Calculated properties

| Formula | Case | Method | Remark | ΔE of ligand uptake [eV] |
|---|---|---|---|---|
| HfF4 (-111) | reaction Hf(acac)3* + F* + Hacac(g) → Hf(acac)4* + HF(g) at a top Hf atom (originally bonded to 6 F), 1.78 nm² slab cell | rev-vdW-DF2//r2SCAN+rVV10 | not checked against measurements; a state may be metastable; crowded by its periodic images | 0.58 |
| SrF2 (111) | reaction Sr* + F* + CF3COOH(g) → Sr(CF3COO)* + HF(g) at a top Sr atom (originally bonded to 7 F), 1.29 nm² slab cell | rev-vdW-DF2//r2SCAN+rVV10 | not checked against measurements | -0.06 |
| clean Y2O3(111) slab with the bixbyite structure | reaction Y(CH3COO)* + CH3COOH(g) → Y(CH3COO)2* + H* (on O) at a top Y atom (originally bonded to 5 O), 1.94 nm² slab cell | RPBE//r2SCAN+rVV10 | not checked against measurements; a state may be metastable | -0.91 |
| AgCl (100) | reaction Ag(py)* + pyridine(g) → Ag(py)2* (py = pyridine) at a top Ag atom (originally bonded to 4 Cl), 1.81 nm² slab cell | HSE06-D3(BJ)//r2SCAN+rVV10 | not checked against measurements; a state may be metastable; the whole slab distorted, so it may not be the real surface | -0.80 |